H interstitial defect in a low-density amorphous InGaZnO4 network (4.75 g cm⁻³), S3 (168-atom structural model)
functional: r²SCAN
remark: a learned potential made the glass; not checked against measurements; the RPA puts such levels lower in energy
thermodynamic transition level (+1/-1) below EC (most favorable site per charge state, only hydride configurations at q = -1): -0.74 eV
EC − ε(+1/-1) with each charge state at its lowest-energy site: -0.56 eV